[r²SCAN] Ca2ScAu4Ga3 (space group P-4m2, No. 115): formation energy = -0.66 eV/atom
[r²SCAN] Sc5HfPd6 (space group Immm): formation energy = -0.86 eV/atom
[r²SCAN+rVV10] Y8Sn3Te4Se (space group R-3m, No. 166): formation energy = -1.44 eV/atom
[r²SCAN+rVV10] Cs2RbAs2 (space group C2/c, No. 15): formation energy = -0.52 eV/atom
[r²SCAN] MgCrN2 (space group P6_3/mmc, No. 194): formation energy = -0.82 eV/atom
[r²SCAN] Hf3AuCN (space group P-3m1): formation energy = -1.16 eV/atom
[r²SCAN+rVV10] Sr2InGaTe5 (space group Cmc2_1, No. 36): formation energy = -1.10 eV/atom
[r²SCAN] La6AuZn2 (space group Fmmm, No. 69): formation energy = -0.34 eV/atom
[r²SCAN] Pt3Cu5 (space group Cmmm, No. 65): formation energy = -0.15 eV/atom
[r²SCAN+rVV10] La4PtPTe2 (space group P2/m, No. 10): formation energy = -1.67 eV/atom
[r²SCAN] LaMgZn2 (space group P6_3/mmc, No. 194): formation energy = -0.34 eV/atom
[r²SCAN] Zr3Ta4 (space group I4/mmm, No. 139): formation energy = 0.10 eV/atom
[r²SCAN] Hf2NiPt5 (space group Pbam, No. 55): formation energy = -1.05 eV/atom
[r²SCAN] Sc7Mg5 (space group Cm): formation energy = 0.00 eV/atom
[r²SCAN] CoRh3Zn2 (space group P4/mmm): formation energy = -0.29 eV/atom
[r²SCAN] TlCeMnS3 (space group Pnma, No. 62): formation energy = -1.50 eV/atom
[r²SCAN] Ta2W (space group I4/mmm, No. 139): formation energy = -0.08 eV/atom
[r²SCAN] Na2CaTiO4 (space group I-42m, No. 121): formation energy = -2.72 eV/atom
[r²SCAN] Ni2CuIn (space group Pmmn, No. 59): formation energy = -0.06 eV/atom
[r²SCAN+rVV10] C13H10N4S (space group C2/c, No. 15): formation energy = 0.13 eV/atom
[r²SCAN] Ag3PbCl2F6 (space group C2/m): formation energy = -1.43 eV/atom
[r²SCAN] Ca2AcNbN4 (space group Pmn2_1, No. 31): formation energy = -1.39 eV/atom
[r²SCAN] Sr2In7Sn (space group P-4m2, No. 115): formation energy = -0.38 eV/atom
[r²SCAN] Cs4AgBi (space group C2/c, No. 15): formation energy = -0.28 eV/atom
[r²SCAN+U] Li2Mn3GaO8 (space group C2/m, No. 12): formation energy = -2.10 eV/atom
[r²SCAN] CaLaMgZn (space group P4mm, No. 99): formation energy = -0.19 eV/atom
[r²SCAN] Y3BC3 (space group P4/mmm, No. 123): formation energy = -0.57 eV/atom
[r²SCAN+rVV10] C16H15NO3S (space group P-1): formation energy = -0.15 eV/atom
[r²SCAN] TiW3 (space group P4/mmm): formation energy = -0.02 eV/atom
[r²SCAN] CsCuRuF6 (space group C2/c, No. 15): formation energy = -2.18 eV/atom
[r²SCAN] CaAl2Si2 (space group P6_3/mmc, No. 194): formation energy = -0.32 eV/atom
[r²SCAN+rVV10] Na2CaI2Br2 (space group C2/m): formation energy = -1.77 eV/atom